| crystal | symmetry | system | method | result |
|---|---|---|---|---|
| monoclinic silicon disulfide | P2$_{1}$/c | (100) surface | r²SCAN+rVV10 | specific surface energy 0.1 J/m^2 |
| rhombohedral BaPb(BO$_{3}$)$_{2}$ | R$\bar{3}$ | - | r²SCAN | bulk elastic modulus 96 GPa |
| orthorhombic lanthanum palladium antimonide La$_{3}$Pd$_{4}$Sb$_{4}$ | Immm | (107) surface | r²SCAN | r2SCAN-calculated oxygen adsorption energy ΔE_O -1.942 eV |
| monoclinic MgHfAu$_{4}$ intermetallic | C2/m | (001) surface | r²SCAN | specific surface energy 1.3 J/m^2 |